Computed values

Compound  Space group  Method  Result
Rh2SiSb  No. 11  DFT-r2SCAN  n(Sb 5p) per atom summed over filled states 3.2; antimony 5p band centre (filled states only, Fermi level at zero) -4.29 eV
MgPd2ZnAl2  P-3m1  DFT-r2SCAN  real part of the dielectric function at 633 nm -6.9; ε″(633 nm) 18